DFT results

formula & case & method & remark & result \\
\hline
HCN_ad on the Si-terminated (112) facet of tetragonal WSi2 in the presence of 14.5 preadsorbed silicon atoms per nm² & 1.24 nm² cell & RPBE//rev-vdW-DF2 & the same calculation in rev-vdW-DF2 missed its lab check on clean surfaces; an adsorbed state may be short-lived; the search may have missed a lower arrangement of the layer & Ead (negative = bound) -1.12 eV \\
CH2CCH2 adsorbed on Ni-terminated δ-Ni2Si(100) (axes b < a < c) precovered with 7.6 Si per nm² & 1.05 nm² cell & rev-vdW-DF2 & this method missed its lab check on clean surfaces & Ead (negative = bound) -2.00 eV; coverage-induced change in adsorption energy from the clean surface (positive if weaker) -0.25 eV \\
Ta(NtBu)(NEt2)3 adsorbed on fluorinated rutile TiO2(110), with 5.2 terminal F and 5.2 bridging F per nm² & coverage 0.65 per nm², intact & rev-vdW-DF2//r2SCAN+rVV10 & not checked against measurements; its spin isn't that in which it was relaxed; the gap nearly closes, so it's sensitive to the cell and method; depends on the slab's thickness; the surface is metastable, as it has a lower form & energy of adsorption, negative when adsorption is favorable -1.71 eV \\
MoF6/Si-terminated Mo3Si(110) with an Mo precoverage of 17.7 nm⁻² & 1.35 nm² cell & rev-vdW-DF2 & this method missed its lab check on clean surfaces; it may split as it lands & Ead (negative = bound) -5.56 eV \\
ZrF3 on the Al-terminated (110) surface of D0₂₃ ZrAl3 & - & rev-vdW-DF2 & this method missed its lab check & Ead (negative = bound) -2.71 eV; energy of formation from Zr(s), HF(g) and H2(g) -5.96 eV \\
NH3 adsorbed on Ir(111) precovered with 2.9 CH2CHCH2 per nm² & 1.03 nm² cell & optB88-vdW//rev-vdW-DF2 & the same calculation in rev-vdW-DF2 missed its lab check on clean surfaces & Ead (negative = bound) -0.70 eV; coverage-induced change in adsorption energy from the clean surface (positive if weaker) 0.57 eV \\
Zr(NMe2)4 adsorbed on β-Si3N4(0001) with 6.0 OH and 6.0 NH per nm² & coverage 0.67 per nm², intact & r2SCAN+rVV10 & not checked against measurements; the surface is metastable, as it has a lower form; at best metastable, as a reacted form is lower in r2SCAN+rVV10 & energy of adsorption, negative when adsorption is favorable -1.08 eV \\
Mo(PhEt)2 adsorbed on Mo(321) precovered with 0.6 PhEt per nm² & 1.67 nm² cell, PhEt: ethylbenzene & RPBE//rev-vdW-DF2 & the same calculation in rev-vdW-DF2 missed its lab check on clean surfaces; an adsorbate's ring lies on the surface, and has nearly left its metal & Ead (negative = bound) -2.39 eV; coverage-induced change in adsorption energy from the clean surface (positive if weaker) 0.49 eV \\
Cu(hfac)(cod) adsorbed on Al-terminated θ-CuAl2(001) precovered with 15.9 Al per nm² & 1.83 nm² cell, cod: 1,5-cyclooctadiene, hfac: hexafluoroacetylacetonate & optB88-vdW//rev-vdW-DF2 & the same calculation in rev-vdW-DF2 missed its lab check on clean surfaces; the surface itself rearranges & Ead (negative = bound) -3.26 eV \\
Co(tmeda)Cl2 adsorbed on Co/Si-terminated CoSi(100) precovered with 6.4 Cl per nm² & 1.56 nm² cell, tmeda: tetramethylethylenediamine & RPBE//rev-vdW-DF2 & the same calculation in rev-vdW-DF2 missed its lab check on clean surfaces & Ead (negative = bound) 1.20 eV \\
B2H6 on fluorinated rutile SnO2(110) (4.7 terminal F and 4.7 bridging F per nm²) & coverage 0.78 per nm², intact & r2SCAN+rVV10 & not checked against measurements; depends on the slab's thickness; at best metastable, as a reacted form is lower in r2SCAN+rVV10 & energy of adsorption, negative when adsorption is favorable -0.28 eV \\
Al(CH3)2Cl on Al-terminated RuAl(100) with 11.2 preadsorbed CO per nm² & 1.07 nm² cell & r2SCAN+rVV10//rev-vdW-DF2 & the same calculation in rev-vdW-DF2 missed its lab check on clean surfaces & Ead (negative = bound) -0.34 eV \\
AlH3(N(CH3)3) adsorbed on Al/Ir-terminated IrAl(110) precovered with 2.9 CH2CHCH2 per nm² & 1.02 nm² cell & r2SCAN+rVV10//rev-vdW-DF2 & the same calculation in rev-vdW-DF2 missed its lab check on clean surfaces; a bond is so stretched that an adsorbate may be little more than its pieces & Ead (negative = bound) -3.59 eV \\
Cl-covered (3.0 atoms/nm²), Al/Rh-terminated RhAl(110) surface with one F adatom added & 1.01 nm² cell & rev-vdW-DF2 & this method missed its lab check on clean surfaces & Ead (negative = bound) -4.87 eV; coverage-induced change in adsorption energy from the clean surface (positive if weaker) -0.15 eV \\
adsorbed O2 on Si–Ti-terminated C54-TiSi2(131) (lattice constants ordered a < b < c) & - & r2SCAN+rVV10//rev-vdW-DF2 & the same calculation in rev-vdW-DF2 missed its lab check; some starts fell apart, so it may be short-lived & Ead (negative = bound) -3.12 eV; E_f (vs. H2O(g), H2(g)) 1.85 eV \\
I* on Si-terminated NbSi2(10-12) with CH3* preadsorbed at a coverage of 7.8 nm⁻² & 1.53 nm² cell & RPBE//rev-vdW-DF2 & the same calculation in rev-vdW-DF2 missed its lab check on clean surfaces; the surface itself rearranges; may include a further rebuilding of the surface & Ead (negative = bound) -1.96 eV; coverage-induced change in adsorption energy from the clean surface (positive if weaker) 0.30 eV \\
clean monoclinic HfO2(-111) substrate after TiF4 adsorption & coverage 0.76 per nm², intact & r2SCAN+rVV10 & not checked against measurements & energy of adsorption, negative when adsorption is favorable -3.11 eV \\
adsorbed O2 on Rh(211) bearing 1.7 preadsorbed 1,1,1,5,5,5-hexafluoroacetylacetonate (hfac) groups per nm² & 1.78 nm² cell, hfac: hexafluoroacetylacetonate & optB88-vdW//rev-vdW-DF2 & the same calculation in rev-vdW-DF2 missed its lab check on clean surfaces; the layer has a lower arrangement that the search missed; the search may have missed a lower arrangement of the layer & Ead (negative = bound) -2.06 eV \\
RuCl4 adsorbed on Ru/Si-terminated CsCl-type RuSi(110) precovered with 16.5 Ru per nm² & 0.97 nm² cell & r2SCAN+rVV10//rev-vdW-DF2 & the same calculation in rev-vdW-DF2 missed its lab check on clean surfaces; the program warned about an electronic state; an adsorbed state may be short-lived; it may split as it lands; may be bound too weakly, as this method favours another spin & Ead (negative = bound) -7.88 eV; coverage-induced change in adsorption energy from the clean surface (positive if weaker) -3.28 eV \\
Ti(OiPr)4 adsorbed on amorphous Al2O3 with 7.2 F per nm² & coverage 0.45 per nm², intact & r2SCAN+rVV10 & not checked against measurements; one small patch, and a learned potential made the glass; the surface is metastable, as it has a lower form; a bond of the surface opens & energy of adsorption, negative when adsorption is favorable -2.97 eV \\
GaEt3 adsorbed on bare hexagonal La2O3(0001) & coverage 0.83 per nm², intact & RPBE-D3//r2SCAN+rVV10 & not checked against measurements & energy of adsorption, negative when adsorption is favorable -1.32 eV \\
RuO4 on Si0.5Ge0.5(100) where every dimer has OH on its Si atom and H on its Ge atom, these alternating sides along the row & coverage 0.82 per nm², intact & r2SCAN+rVV10 & not checked against measurements; one random arrangement of the alloy; at best metastable, as a reacted form is lower in r2SCAN+rVV10; a bond of the surface opens & energy of adsorption, negative when adsorption is favorable -2.47 eV \\
Mo(CO)6/Si(111):Cl, with each top-layer Si bonded to a single Cl & coverage 0.87 per nm², intact & ωB97M-V//r2SCAN+rVV10 & not checked against measurements & energy of adsorption, negative when adsorption is favorable -0.36 eV \\
ZrCl4 on fluorinated rutile GeO2(110) (5.6 terminal F and 5.6 bridging F per nm²) & coverage 0.93 per nm², intact & HSE06-D3//r2SCAN+rVV10 & not checked against measurements; depends on the slab's thickness & energy of adsorption, negative when adsorption is favorable -0.67 eV \\